Computed values

DFT-PBE predicts that Zr5Bi3Sb (P63/mcm) has a volumetric mass density of 9.403 g/cm^3, a ⟨d_NN⟩ of 2.975 angstrom, a cell parameter a of 9.005 angstrom, a cell length c of 6.060 angstrom and an average Sb-site bond length (8 nearest neighbors) of 2.950 angstrom.

WC predicts that HfNbC₂ (P4/mmm, #123) has a DOS within ~0.2 eV of E_F of 0.304 states/eV per atom and a Fermi velocity averaged over the Fermi surface of 6.999 10⁵ m/s.

DFT-PBE predicts that an atomically thin sheet of platinum diselenide (PtSe₂) has a wavenumber of the lowest-lying optical phonon at the Brillouin zone centre (negative if imaginary) of 170.5 cm⁻¹.

DFT (LDA) gives BaCdPF (P4/nmm, #129) (biaxial ε_∥ = +3%, (001) plane) a volume per atom of 21 Å³/atom.

PBE+D3(BJ) predicts that BiNbP₂I₂ (P2/m, #10) has a formation energy from the elements of 0.0 eV/atom.

DFT-PBE gives FeB-type titanium monosilicide (ε = +3% along [001], all other strain components zero) a ⟨d_NN⟩ of 2.510 angstrom, a shortest Ti nearest-neighbour distance of 2.593 angstrom and a longest Ti bond length in the first coordination shell of 2.805 angstrom.

revPBE gives MnCoPtNi (Pmmm, #47) a DOS within ~0.2 eV of E_F of 1.081 states/eV per atom, a DOS spin polarization near E_F of 31.72 % and a maximum spin magnetic moment on a single atom of 2.914 Bohr magnetons.

EAM (force field) predicts that Ni2Cu3 (C2/m) (-3% uniaxial strain along [100]) has a strain energy of 8.104 meV/atom and a uniaxial normal stress (compression negative) of -7.638 GPa.

DFT (LDA) gives GaAl₄Sb₅ (R3m, #160) (biaxial ε_∥ = +1.5%, (0001) plane) a directional harmonic mean hole mass ⟨1/m_h*⟩⁻¹ of 0.135 m0, a strain energy of 4.848 meV/atom and an average in-plane normal stress (+ tensile, − compressive) of 1.786 GPa.

HSE06@PBE predicts that Al₃GaSb₂As₂ (Fmm2, #42) (biaxial ε_∥ = -0.8%, (001) plane) has a computed band-gap energy of 1.1 eV.

optB86b-vdW gives Ti5Nb2NiSi8 (Pm) a computed band-gap energy of 0.0 eV.

DFT-PBEsol predicts that GeSi₃O₈ (C2, #5) (uniaxial [010] strain of -1.6%) has a volume per atom of 14 Å³/atom.

PET-OMat-S (machine-learned potential) gives Fe2CoPt2 (I4mm) a Voigt–Reuss–Hill shear modulus of 62.15 GPa, an E_Hill of 168.1 GPa, a c11 of 293.4 GPa, a c12 of 88.10 GPa, a c13 of 179.2 GPa and a c33 of 234.4 GPa.

SevenNet-l3i5 (machine-learned potential) predicts that CdHg₄S₅ (R3m, #160) (biaxial ε_∥ = -2.4%, (0001) plane) has a volume per atom of 26 Å³/atom.

PBE+D3(BJ) gives Bi₂Sb₂S₃Te₃ (R3m, #160) a formation energy from the elements of -0.3 eV/atom.

DFT-PBEsol gives half-Heusler HoAuSn a DOS within ~0.2 eV of E_F of 2.039 states/eV per atom, a Fermi velocity averaged over the Fermi surface of 0.942 10⁵ m/s, a DOS spin polarization near E_F of -86.67 % and a maximum spin magnetic moment on a single atom of 3.575 Bohr magnetons.